DFT results

Q: What does r²SCAN+rVV10 give for a rhodium adatom on iridium (110) (remark: this method missed its lab check on metal adatoms; the program warned about an electronic state; the slab's magnetism may be an artefact)?
A: The E_ad, free-atom reference (negative for exothermic adsorption) is -5.698 eV.

Q: What does r²SCAN+rVV10 give for a single Mo adatom on the Co_0.75Al_0.25 top layer of Co(0001) (remark: this method missed its lab check on metal adatoms; the added element's arrangement is assumed)?
A: The E_ad, free-atom reference (negative for exothermic adsorption) is -3.285 eV.